Crystal  Case  Functional  Remark  Result
clean TiN(100) surface  full inhibitor layer of 1,3-diisopropylimidazol-2-ylidene (bound by IiPr → C9H15N2* + ½ H2), 1.78 nm² cell, 1.7 molecules per nm²  optB88-vdW//r2SCAN+rVV10  r2SCAN+rVV10 missed its lab check on layers' densities and losses; its electronic state is in doubt  reaction energy per molecule, averaged over the layer -1.59 eV
amorphous HfO2 with 6.7×10¹⁴ OH/cm²  HfI4 adsorbed on a full inhibitor layer of (dimethylamino)trimethylsilane (bound by SiMe3(NMe2) + H* → SiC3H9* + C2H7N; 2.5 per nm²), 1.19 nm² cell, gas at 10 Pa  transition-state theory on rev-vdW-DF2//r2SCAN+rVV10  not checked against measurements; one patch of a glass that a learned potential made; with estimated vibrations  log10 of the equilibrium site occupancy (fraction of sites) by the intact molecule at 250 °C, neglecting reactions -9.0
amorphous SiO2 with 4.1 OH per nm²  reaction O-H* + MoCl5 → O-MoCl4* + HCl at a full inhibitor layer of (dimethylamino)dimethyl(octyl)silane (bound by SiMe2(nOct)(NMe2) + H* → SiC10H23* + C2H7N; 2.8 per nm²), 1.45 nm² cell, gas at 10 Pa  transition-state theory on r2SCAN+rVV10  not checked against measurements; a higher saddle may lie on the way; an unconfirmed saddle; one patch of a glass that a learned potential made; the separated products may be too high; the slab has a lower form; with estimated vibrations  log10 of the net turnover frequency in s⁻¹ at 250 °C, neglecting competing reactions -24.9; log10 of the net turnover frequency in s⁻¹ at 400 °C, neglecting competing reactions -19.5; log10 of the net turnover frequency in s⁻¹ at 550 °C, neglecting competing reactions -16.0
bare (0001) face of ruthenium  (tert-butylimido)tris(dimethylamido)tantalum adsorbed on a full inhibitor layer of butanethiol (bound by BuSH → C4H9S* + ½ H2; 5.7 per nm²), less one molecule per cell,, 1.57 nm² cell  rev-vdW-DF2//r2SCAN+rVV10  not checked against measurements  non-dissociative adsorption energy (negative if bound) -0.67 eV
bare (110) face of tungsten  reaction Mo(C6H6)2 → C12H11Mo* + H* (by C-H scission) at a full inhibitor layer of butanethiol (bound by BuSH → C4H9S* + ½ H2; 6.1 per nm²), less one molecule per cell,, 1.48 nm² cell, gas at 10 Pa  transition-state theory on optB88-vdW//r2SCAN+rVV10  not checked against measurements; a structure isn't fully relaxed; assumes that the H is carried off; from a constrained structure, not a true saddle; the inhibitors move aside, over an unknown barrier; the reference layer relaxed to a lower form; the top may be a constrained point on the way into the layer; with estimated vibrations  log10 of the net turnover frequency in s⁻¹ at 150 °C, neglecting competing reactions -16.1; log10 of the net turnover frequency in s⁻¹ at 250 °C, neglecting competing reactions -13.1; log10 of the net turnover frequency in s⁻¹ at 350 °C, neglecting competing reactions -11.1
bare (111) face of copper  reaction [C2H3O2]* + Ru(PhEt)(Et-chd) → [C2H3O2]Ru(PhEt)* + Et-chd (Ru(PhEt)(Et-chd) = (1-ethyl-1,4-cyclohexadiene)(ethylbenzene)ruthenium) at a full inhibitor layer of acetic acid (bound by AcOH → C2H3O2* + ½ H2; 6.7 per nm²), 1.48 nm² cell, gas at 10 Pa  transition-state theory on optB88-vdW//r2SCAN+rVV10  not checked against measurements; from a constrained structure, not a true saddle; the true top may be higher; with estimated vibrations  Arrhenius activation energy of the surface reaction starting from the adsorbed state at 250 °C 1.86 eV; log10 of the forward rate constant from the adsorbed state (s⁻¹) at 250 °C -2.0; log10 of the reaction probability at 250 °C -14.7